Q: What does r2SCAN give for rhombohedral K2LiAlF6 (space group R-3m)?
A: The formation energy from the elements is -3.49 eV atom⁻¹.

Q: What does r2SCAN give for Sr8Au3In4N5 (space group No. 71)?
A: The formation energy from the elements is -0.64 eV atom⁻¹.